DFT results

Q: What does r2SCAN give for Cd1 Mg3 O4 (No. 65)?
A: The shear modulus (Hill average) is 99.26 GPa, the Young's modulus (Hill average) is 247.4 GPa, the Poisson's ratio (Hill average) is 0.246, the longitudinal speed of sound in a polycrystal is 7.674 km/s and the transverse speed of sound in a polycrystal is 4.454 km/s.

Q: What does SevenNet-0 (machine-learned potential) give for Hg3 Se5 Zn2 (No. 160)?
A: The shear modulus (Hill average) is 13.00 GPa, the Young's modulus (Hill average) is 35.68 GPa, the elastic constant C11 is 65.94 GPa, the elastic constant C12 is 35.81 GPa, the elastic constant C13 is 33.94 GPa and the elastic constant C33 is 80.56 GPa.

Task: estimate the r2SCAN result for B1 Cu2 In1 S4 (No. 82).
Answer: shear modulus (Hill average) 38.82 GPa, Young's modulus (Hill average) 102.1 GPa, highest zone-centre vibration of the computed cell 584.1 cm⁻¹, energy of mixing from CuInS2 and CuBS2 in the I-42d structure 26.84 meV/atom, Poisson's ratio (Hill average) 0.315 and longitudinal speed of sound in a polycrystal 5.632 km/s

Task: estimate the PET-OMat-S (machine-learned potential) result for Ga1 Ni1 Y1 (No. 194).
Answer: shear modulus (Hill average) 31.21 GPa, Young's modulus (Hill average) 83.70 GPa, elastic constant C11 149.8 GPa, elastic constant C12 94.53 GPa, elastic constant C13 61.56 GPa and elastic constant C33 94.72 GPa

Q: What does PET-OMAD-S (machine-learned potential) give for CdPb4S5 (Immm)?
A: The shear modulus (Hill average) is 21.91 GPa, the Young's modulus (Hill average) is 58.10 GPa, the Poisson's ratio (Hill average) is 0.326, the longitudinal speed of sound in a polycrystal is 3.368 km/s, the transverse speed of sound in a polycrystal is 1.713 km/s and the elastic Debye temperature is 196.8 K.

Task: estimate the PBEsol result for Cu2 S1 Te2 Ti1 (No. 12).
Answer: shear modulus (Hill average) 26.55 GPa, Young's modulus (Hill average) 68.36 GPa, Poisson's ratio (Hill average) 0.288, longitudinal speed of sound in a polycrystal 3.812 km/s, transverse speed of sound in a polycrystal 2.082 km/s and elastic Debye temperature 251.0 K

Q: What does PBEsol give for Mg1 Si2 W2 (No. 127)?
A: The shear modulus (Hill average) is 107.8 GPa, the Young's modulus (Hill average) is 272.5 GPa, the elastic constant C11 is 292.4 GPa, the elastic constant C12 is 95.79 GPa, the elastic constant C13 is 159.1 GPa and the elastic constant C33 is 350.0 GPa.

Task: estimate the EAM (force field) result for Ag1 Cu1 Pt2 (No. 47).
Answer: shear modulus (Hill average) 60.19 GPa, Young's modulus (Hill average) 164.8 GPa, Poisson's ratio (Hill average) 0.369, longitudinal speed of sound in a polycrystal 4.202 km/s, transverse speed of sound in a polycrystal 1.913 km/s and elastic Debye temperature 265.3 K

Task: estimate the PET-OMat-S (machine-learned potential) result for Cu2 Mo1 Ni1 (No. 99).
Answer: shear modulus (Hill average) 70.98 GPa, Young's modulus (Hill average) 187.8 GPa, elastic constant C11 311.3 GPa, elastic constant C12 88.90 GPa, elastic constant C13 144.8 GPa and elastic constant C33 216.0 GPa

Q: What does PET-OMat-S (machine-learned potential) give for Al3 Pt1 Ru2 (No. 123)?
A: The shear modulus (Hill average) is 93.04 GPa, the Young's modulus (Hill average) is 240.2 GPa, the elastic constant C11 is 285.7 GPa, the elastic constant C12 is 161.5 GPa, the elastic constant C13 is 124.7 GPa and the elastic constant C33 is 332.2 GPa.

Q: What does PET-OMAD-S (machine-learned potential) give for MgYNO (P4/mmm)?
A: The shear modulus (Hill average) is 110.7 GPa, the Young's modulus (Hill average) is 267.8 GPa, the elastic constant C11 is 282.7 GPa, the elastic constant C12 is 66.85 GPa, the elastic constant C13 is 87.99 GPa and the elastic constant C33 is 342.9 GPa.

Q: What does SevenNet-0+D3(BJ) (machine-learned potential) give for F1 H1 O1 Th1 (No. 166)?
A: The shear modulus (Hill average) is 12.92 GPa, the Young's modulus (Hill average) is 35.98 GPa, the elastic constant C11 is 162.1 GPa, the elastic constant C12 is 122.3 GPa, the elastic constant C13 is 6.41 GPa and the elastic constant C33 is 50.75 GPa.

Q: What does PBEsol give for Cs2PdCl6 (Fm-3m)?
A: The shear modulus (Hill average) is 6.68 GPa, the Young's modulus (Hill average) is 16.85 GPa, the elastic constant C11 is 18.86 GPa, the elastic constant C12 is 8.23 GPa and the elastic constant C44 is 7.78 GPa.

Task: estimate the PBEsol result for K3Ag3Sb2 (R-3m).
Answer: shear modulus (Hill average) 11.04 GPa, Young's modulus (Hill average) 28.41 GPa, elastic constant C11 39.87 GPa, elastic constant C12 12.91 GPa and elastic constant C13 13.28 GPa

Task: estimate the PET-MAD-S 1.6 (machine-learned potential) result for TaWMo2As4 (Pmm2).
Answer: shear modulus (Hill average) 115.2 GPa, Young's modulus (Hill average) 284.6 GPa, Poisson's ratio (Hill average) 0.235, longitudinal speed of sound in a polycrystal 5.550 km/s, transverse speed of sound in a polycrystal 3.266 km/s and elastic Debye temperature 423.6 K

Task: estimate the MACE-MPA-0 (machine-learned potential) result for C2 N3 Ta2 V3 (No. 187).
Answer: shear modulus (Hill average) 94.44 GPa, Young's modulus (Hill average) 253.6 GPa, elastic constant C11 446.6 GPa, elastic constant C12 196.6 GPa, elastic constant C13 155.8 GPa and elastic constant C33 512.5 GPa

Q: What does PBEsol give for Bi1 In2 S4 Sb1 (No. 10)?
A: The shear modulus (Hill average) is 24.57 GPa, the Young's modulus (Hill average) is 62.77 GPa, the Poisson's ratio (Hill average) is 0.278, the longitudinal speed of sound in a polycrystal is 3.674 km/s, the transverse speed of sound in a polycrystal is 2.038 km/s and the elastic Debye temperature is 233.8 K.

Task: estimate the SevenNet-l3i5 (machine-learned potential) result for Cu3 Ga1 Mg4 (No. 123).
Answer: shear modulus (Hill average) 16.84 GPa, Young's modulus (Hill average) 46.44 GPa, elastic constant C11 77.42 GPa, elastic constant C12 62.25 GPa, elastic constant C13 57.65 GPa and elastic constant C33 68.45 GPa

Q: What does PET-MAD-S 1.6 (machine-learned potential) give for BaSrCu (I4mm)?
A: The shear modulus (Hill average) is 11.78 GPa, the Young's modulus (Hill average) is 29.31 GPa, the elastic constant C11 is 45.69 GPa, the elastic constant C12 is 6.49 GPa, the elastic constant C13 is 5.24 GPa and the elastic constant C33 is 46.48 GPa.

Task: estimate the SevenNet-l3i5 (machine-learned potential) result for Ag1 Al5 Ta1 Ti1 (No. 123).
Answer: shear modulus (Hill average) 30.30 GPa, Young's modulus (Hill average) 83.87 GPa, elastic constant C11 153.2 GPa, elastic constant C12 134.1 GPa, elastic constant C13 85.84 GPa and elastic constant C33 168.6 GPa

Task: estimate the Stillinger-Weber (force field) result for Cd1 S3 Se1 Zn3 (No. 38).
Answer: shear modulus (Hill average) 36.44 GPa, Young's modulus (Hill average) 94.97 GPa, highest zone-centre vibration of the computed cell 449.1 cm⁻¹, Poisson's ratio (Hill average) 0.303, longitudinal speed of sound in a polycrystal 5.294 km/s and transverse speed of sound in a polycrystal 2.814 km/s

Task: estimate the MACE-MPA-0 (machine-learned potential) result for Co1 Mg1 O2 (No. 123) (remark: not the ground state).
Answer: shear modulus (Hill average) 76.00 GPa, Young's modulus (Hill average) 192.9 GPa, elastic constant C11 249.1 GPa, elastic constant C12 65.41 GPa, elastic constant C13 97.97 GPa and elastic constant C33 231.9 GPa

Q: What does PBEsol give for Cl4 Ga1 In2 Na1 (No. 10)?
A: The shear modulus (Hill average) is 7.66 GPa, the Young's modulus (Hill average) is 20.75 GPa, the Poisson's ratio (Hill average) is 0.354, the longitudinal speed of sound in a polycrystal is 3.099 km/s and the transverse speed of sound in a polycrystal is 1.472 km/s.

Q: What does MACE-MPA-0+D3(BJ) (machine-learned potential) give for Bi1 O4 P4 Sb3 (No. 1)?
A: The shear modulus (Hill average) is 12.81 GPa, the Young's modulus (Hill average) is 34.16 GPa, the Poisson's ratio (Hill average) is 0.334, the longitudinal speed of sound in a polycrystal is 3.136 km/s, the transverse speed of sound in a polycrystal is 1.567 km/s and the elastic Debye temperature is 192.1 K.

Q: What does SevenNet-0 (machine-learned potential) give for S1 Sb1 Sc1 (No. 129)?
A: The shear modulus (Hill average) is 20.26 GPa, the Young's modulus (Hill average) is 54.64 GPa, the elastic constant C11 is 107.0 GPa, the elastic constant C12 is 60.59 GPa, the elastic constant C13 is 31.44 GPa and the elastic constant C33 is 90.42 GPa.

Task: estimate the PBEsol result for Al1 F6 Hg1 Rb1 (No. 149).
Answer: shear modulus (Hill average) 11.19 GPa, Young's modulus (Hill average) 30.05 GPa, elastic constant C11 69.88 GPa, elastic constant C12 49.25 GPa and elastic constant C13 17.77 GPa

Task: estimate the MACE-MPA-0 (machine-learned potential) result for Ba2Zn2SiIn (P-6m2).
Answer: shear modulus (Hill average) 16.47 GPa, Young's modulus (Hill average) 42.39 GPa, elastic constant C11 59.27 GPa, elastic constant C12 29.84 GPa, elastic constant C13 19.04 GPa and elastic constant C33 48.50 GPa

Q: What does PBEsol give for Cl6 In1 Na3 (No. 148)?
A: The shear modulus (Hill average) is 9.72 GPa, the Young's modulus (Hill average) is 25.45 GPa, the elastic constant C11 is 32.81 GPa, the elastic constant C12 is 15.52 GPa, the elastic constant C13 is 16.92 GPa and the elastic constant C33 is 36.68 GPa.

Q: What does HSE06 give for Y2Ga3Al3 (Pmmm)?
A: The shear modulus (Hill average) is 53.55 GPa, the Young's modulus (Hill average) is 129.4 GPa, the Poisson's ratio (Hill average) is 0.208, the longitudinal speed of sound in a polycrystal is 5.345 km/s, the transverse speed of sound in a polycrystal is 3.246 km/s and the elastic Debye temperature is 399.4 K.

Task: estimate the PET-MAD-S 1.6 (machine-learned potential) result for Al2 Cu2 S1 Se1 Te2 (No. 1).
Answer: shear modulus (Hill average) 27.43 GPa, Young's modulus (Hill average) 71.63 GPa, highest zone-centre vibration of the computed cell 388.0 cm⁻¹, energy of mixing from Cu2Al2SeS3 and Cu2Al2Te3Se in the C2 structure 18.64 meV/atom, Poisson's ratio (Hill average) 0.306 and longitudinal speed of sound in a polycrystal 4.494 km/s

Q: What does PET-OMat-S (machine-learned potential) give for Fe1 O6 Pb1 Sr1 Ta1 (No. 216) (remark: not the ground state)?
A: The shear modulus (Hill average) is 83.54 GPa, the Young's modulus (Hill average) is 216.3 GPa, the elastic constant C11 is 266.8 GPa, the elastic constant C12 is 129.9 GPa, the elastic constant C44 is 95.43 GPa and the Poisson's ratio (Hill average) is 0.295.

Task: estimate the PET-OMAD-S (machine-learned potential) result for Cd6 S1 Se1 Te4 (No. 5).
Answer: shear modulus (Hill average) 17.41 GPa, Young's modulus (Hill average) 46.83 GPa, Poisson's ratio (Hill average) 0.345, longitudinal speed of sound in a polycrystal 3.387 km/s, transverse speed of sound in a polycrystal 1.647 km/s and elastic Debye temperature 181.6 K